With DFT (r2SCAN), we obtain for Ba3ZnSn3 (space group C2/m) a barium 5d density of states at the Fermi energy per eV per barium atom of 0.14, a zinc 3d density of states at the Fermi energy per eV per zinc atom of 0.002, a tin 5s density of states at the Fermi energy per eV per tin atom of 0.014 and a tin 5p density of states at the Fermi energy per eV per tin atom of 0.091.
With DFT (r2SCAN), we obtain for HfV2Ru5B2 (space group P4/mbm) a mean Bader atomic volume of hafnium of 11.6 Å3, a mean Bader atomic volume of vanadium of 10.5 Å3, a mean Bader atomic volume of ruthenium of 16.4 Å3 and a mean Bader atomic volume of boron of 7.1 Å3.
With DFT (r2SCAN), we obtain for LaAs$_{5}$ (space group P2$_{1}$/m, No. 11) a mean Bader atomic volume of lanthanum of 22.8 Å3 and a mean Bader atomic volume of arsenic of 24.7 Å3.
With DFT (r2SCAN), we obtain for Hf$_{5}$Fe$_{4}$Ru (space group P4/mmm, No. 123) (remark: metallic, and in good metals electrons carry most of the heat) a B/G ratio of 1.88, a longitudinal speed of sound of 4.71 km/s, a shear wave velocity of 2.63 km/s, a mean sound velocity v$_{m}$ of 2.93 km/s, a Debye temperature of 348 K and a glass limit of κ$_{lat}$ of 0.88 W/mK.
With hybrid DFT (HSE06), we obtain for Na$_{5}$AcO$_{4}$ (space group C2/m, No. 12) a calculated band gap of 3.53 eV.
Calculations on Cs2LiLaAt6 (space group Fm-3m) with r²SCAN+rVV10 yield an average net Bader charge per Cs atom of 0.85 e, an average net Bader charge per Li atom of 0.90 e, an average net Bader charge per La atom of 1.77 e and an average net Bader charge per At atom of -0.73 e.
With DFT (r2SCAN), we obtain for Sr$_{6}$Ag$_{2}$Al (space group Fmmm, No. 69) an average net Bader charge per Sr atom of 0.99 e, an average net Bader charge per Ag atom of -1.92 e and an average net Bader charge per Al atom of -2.09 e.
With r²SCAN+rVV10, we obtain for K$_{3}$In$_{2}$Sb$_{3}$ (space group Cmcm, No. 63) an occupation n_3p per K atom of 6.0, a K 3p-band center vs. VBM (occupied states) of -15.00 eV, an occupation n_5s per In atom of 1.2, an In 5s-band center vs. VBM (occupied states) of -5.89 eV, an occupation n_5p per In atom of 1.9 and an occupation n_5s per Sb atom of 1.6.
With DFT (r2SCAN), we obtain for Nd$_{5}$Co$_{19}$B$_{6}$ (space group P6/mmm, No. 191) an ε$_{2}$^inter(0.5 eV) of 88, an ε$_{2}$^inter(0.75 eV) of 59, an ε$_{2}$^inter(1 eV) of 45, an ε$_{2}$^inter(1.25 eV) of 35, an ε$_{2}$^inter(1.5 eV) of 32 and an ε$_{2}$^inter(2 eV) of 23.
With r²SCAN shifted to the HSE06 gap, we obtain for Rb$_{7}$Cu$_{3}$O$_{8}$ (space group P1, No. 1) a static refractive index n(0) of 1.92, an ε$_{∞}$ of 3.68, a refractive index n (λ = 589 nm) of 2.07, a birefringence in the long-wavelength limit of 0.461, an optical anisotropy Δn (589 nm) of 0.710 and a threshold energy for direct absorption of 1 per micrometer of 2.67 eV.
With DFT (r2SCAN), we obtain for Ta2Nb5Sn (space group I4/mmm) a resistivity–mean free path product along the worst axis of 12.8 ×10⁻¹⁶ Ω m².
Calculations on C$_{10}$H$_{14}$N$_{2}$O$_{4}$ (space group P$\bar{1}$, No. 2) with r²SCAN+rVV10 shifted to the HSE06 gap yield a calculated absorption onset relative to the band gap of 0.20 eV, a threshold energy for direct absorption of 10 per micrometer of 2.80 eV, an α$_{dir}$(589 nm) of 0.00 per μm and an ideal solar cell efficiency η (thickness L = 0.5 μm, direct absorption) of 15.0 %.